Relaxed structures from a DFT study of the aqueous cleavage of the Si-C bond of SiF3-CH2F (a cluster model of a low-k film, as made or after a plasma) by OH⁻; 3 further explicit waters

They can include metastable forms and fragments. Learned potentials proposed many of the starting structures.

The reactants' complex (1 C, 4 F, 9 H, 4 O and 1 Si atoms, charge -1, singlet), relaxed in B3LYP-D4 in a continuum of water:
19
pbc="F F F"
F -1.098 2.883 -1.6
Si -0.567 1.557 -0.895
F -1.754 0.503 -0.967
F 0.616 1.029 -1.815
C -0.025 1.894 0.848
F 0.983 2.882 0.811
O 0.485 -1.603 0.516
O -0.224 -2.241 -1.919
O -1.706 -0.985 1.802
O 2.729 -0.281 0.323
H 0.384 0.99 1.32
H -0.862 2.27 1.458
H 0.743 -2.458 0.891
H 0.037 -1.982 -0.969
H -1.101 -1.853 -2.048
H -2.342 -0.732 1.118
H -0.857 -1.218 1.291
H 1.847 -0.787 0.387
H 2.713 0.131 -0.552

The products' complex (1 C, 4 F, 9 H, 4 O and 1 Si atoms, charge -1, singlet), relaxed in B3LYP-D4 in a continuum of water:
19
pbc="F F F"
F 2.574 -0.925 -0.247
Si 1.18 -0.301 0.365
F 2.002 1.125 0.76
F 0.39 -1.774 -0.024
C -0.85 -1.772 -3.168
F -1.574 -0.84 -2.387
O 0.177 0.568 -0.651
O 0.838 -0.52 1.995
O -0.347 1.633 3.255
O -1.113 2.674 0.732
H -1.287 -1.775 -4.175
H 0.199 -1.45 -3.194
H -0.479 0.035 -1.132
H 0.331 -1.324 2.181
H -0.945 -2.757 -2.692
H 0.127 0.858 2.868
H 0.344 2.157 3.688
H -0.681 1.989 0.178
H -0.885 2.4 1.647

An intermediate (1 C, 4 F, 9 H, 4 O and 1 Si atoms, charge -1, singlet), relaxed in B3LYP-D4 in a continuum of water:
19
pbc="F F F"
F -0.861 1.778 -1.96
Si -1.148 1.233 -0.364
F -2.415 2.279 -0.252
F -1.484 0.734 1.258
C -1.418 -0.498 -1.088
F -1.519 -1.562 -0.144
O 2.376 0.089 -0.866
O 1.292 -2.014 0.588
O 0.376 1.782 0.082
O 0.492 -0.492 2.823
H -0.584 -0.758 -1.757
H -2.343 -0.521 -1.688
H 2.301 -0.003 -1.828
H 1.685 -1.312 0.016
H 0.372 -2.09 0.282
H 1.709 0.771 -0.622
H 0.571 1.687 1.026
H 0.86 -1.053 2.104
H -0.263 -0.05 2.39
